Computed values

Formula  System  Method  Remark  Result
low-cristobalite SiO2(101) (single-silanol coverage: 4.9 nm⁻²)  band of the O-H stretch of OH bonded to Si (3 modes per cell) at the reacting site before the step O-H* + SiMe3Cl → O-SiMe2Cl* + CH4, 1.6 nm² surface cell  GGA-PBEsol  -  average length of the stretching bonds 0.979 Å
adsorbate-free Si(001)-(2x1)  band of the symmetric B-H stretch of BH2 bonded to Si (one mode per cell) at the reacting site after the step BH3(g) → BH2* + H* (at the two atoms of one dimer (bare Si and bare Si)), 2.4 nm² surface cell  r2SCAN+rVV10  the product may have lower forms  average length of the stretching bonds 1.194 Å; bond-parallel Cartesian force constant k_∥ between the two bonded atoms 22.2 eV/Å²
β-Si3N4(0001) surface terminated with 6.0 NH2 and 6.0 NH per nm²  band of the N-H stretch of NH bonded to two Si (one mode per cell) at the reacting site after the step N-HfCl3* + NH3 → N-HfCl2(NH2)* + HCl (earlier: HfCl4 binds at N-H and loses Cl as HCl), 1.5 nm² surface cell  rev-vdW-DF2  the product may have lower forms  average length of the stretching bonds 1.026 Å
hydroxylated m-HfO2(-111) with 2.3 terminal and 2.3 bridging OH groups per nm²  band of the symmetric C-H stretch of CH3 bonded to Si (3 modes per cell) at the reacting site after the step O-H* + SiMe3Cl → O-SiMe3* + HCl, 1.3 nm² surface cell  r2SCAN+rVV10  the product may have lower forms  average length of the stretching bonds 1.096 Å; bond-parallel Cartesian force constant k_∥ between the two bonded atoms 29.6 eV/Å²